Calculated properties

Compound & Case & Functional & Remark & Shortest nonbonded distance from adsorbate H to surface S [Å] \\
\hline
Ta(NtBu)(NEt2)3 adsorbed on a free monolayer of MoS2, with one top S in 16 missing & molecular adsorption, coverage 0.72 nm⁻² & r2SCAN+rVV10 & the gap nearly closes, so it's sensitive to the cell and method & 2.68 \\